Simulation summary

Nb2Se9 in P-1; r2SCAN+SOC; magnitude of the valence-band spin splitting 0.00 meV; valence-band linear Rashba/Dresselhaus spin-splitting coefficient 0.00 eV Å; conduction-electron spin splitting 0.00 meV; CB spin-splitting coefficient α 0.00 eV Å
La2NTeF in #119; r2SCAN+SOC; magnitude of the valence-band spin splitting 0.00 meV; conduction-electron spin splitting 0.00 meV
YPSe<sub>2</sub>S<sub>2</sub> in P-1; r2SCAN+SOC; magnitude of the valence-band spin splitting 0.00 meV; valence-band linear Rashba/Dresselhaus spin-splitting coefficient 0.00 eV Å; conduction-electron spin splitting 0.00 meV; CB spin-splitting coefficient α 0.00 eV Å
CaMg<sub>2</sub>CrN<sub>4</sub> in Pmn2<sub>1</sub>; r2SCAN+SOC; magnitude of the valence-band spin splitting 0.00 meV; valence-band linear Rashba/Dresselhaus spin-splitting coefficient 0.08 eV Å; conduction-electron spin splitting 9 meV